DFT results

According to r2SCAN, a (015)-oriented BaHgSnSr surface (Amm2, No. 38) has a surface energy of 0.47 J/m².

At the r2SCAN level, the (21-1) surface of Ni2OsIr2 (C2/m) (no spin) shows a surface energy of 2.45 J/m².